Simulation summary

RbBSe3 [P21/c] by r2SCAN+rVV10 -> K0 19 GPa
BaFe2OS2 [Pmmn] by DFT (r2SCAN) -> K0 55 GPa
Zn2Rh4FeMg [P4/mmm] by DFT (r2SCAN) -> K0 179 GPa
AuYOSe [Cmme] by DFT (r2SCAN) -> K0 90 GPa
AlPd12Y4 [Im-3m] by DFT (r2SCAN) -> K0 138 GPa
Ir4LaGe2 [P42/mnm] by DFT (r2SCAN) -> K0 204 GPa
Y3Cu4Sn2Si2 [Immm] by DFT (r2SCAN) -> K0 101 GPa
Sm7Li8Ge10 [Cmmm] by DFT (r2SCAN) -> K0 66 GPa
Ta3RhAl2C [Fd-3m] by DFT (r2SCAN) -> K0 234 GPa
In4Ba7 [P-6m2] by DFT (r2SCAN) -> K0 19 GPa
WTe3 [P21/c] by r2SCAN+rVV10 -> K0 40 GPa
CaYAgSe2S [Cmcm] by DFT (r2SCAN) -> K0 55 GPa